Calculated properties

r²SCAN gives indium gallium zinc oxide (110) in No. 63 (terminated by ZnGa over O, from the bulk band edges) a VBM depth below vacuum of 6.46 eV.
HSE06 gives strontium dialuminate (100) in No. 31 (terminated by SrO over Al, from the bulk band edges) a VBM depth below vacuum of 7.37 eV.
HSE06 gives the (10-1) surface of La2TiVO6 in P21/c (ending in O over O and O, from the bulk band edges) a VBM depth below vacuum of 3.58 eV.
r²SCAN+rVV10 predicts that strontium trisulfide (010) in No. 41 (terminated by S over SrS, from the bulk band edges) has a VBM depth below vacuum of 4.91 eV.
HSE06 predicts that PrSO4Cl (010) in No. 14 (terminated by Pr over O, from the bulk band edges) (remark: 4f levels left out) has a VBM depth below vacuum of 7.31 eV.
r²SCAN predicts that the (11-1) surface of Ba4ErRu3O12 in Cm (ending in BaO3 over Ru, from the bulk band edges) (remark: 4f levels left out) has a VBM depth below vacuum of 3.81 eV.
HSE06 predicts that gadolinium metaborate (10-1) in No. 15 (terminated by 2 O over B, from the bulk band edges) has a VBM depth below vacuum of 7.90 eV.
HSE06 gives palladium pyrophosphate (100) in No. 15 (terminated by half a plane of Pd over O, from the bulk band edges) a VBM depth below vacuum of 7.31 eV.
r²SCAN predicts that MnLa2BaS5 (102) in No. 140 (terminated by La over S, from the bulk band edges) has a VBM depth below vacuum of 4.82 eV.
HSE06 gives AlAgTeSe (101) in No. 24 (terminated by Ag over Se, from the bulk band edges) a VBM depth below vacuum of 5.94 eV.
HSE06 predicts that the (110) surface of RbCuO in I4/mmm (ending in 2 Rb over CuO2, from the bulk band edges) has a VBM depth below vacuum of 3.38 eV.
HSE06 predicts that Cu2BaO2 (100) in No. 141 (terminated by half a plane of Cu over BaCuO2, from the bulk band edges) has a VBM depth below vacuum of 4.08 eV.